Formula  System  Method  l = 1 component of the spin population in the atom's PAW sphere [electrons]
monoclinic hafnium dioxide  In_Hf–N_O center, charge +3, spin 1/2, on the O site with 3 Hf at a mean 2.08 Å, about C1 symmetry, nucleus: O with 4 Hf at 2.11 to 2.26 Å, 2.52 Å from the atom with the most spin  DFT-HSE06  0.014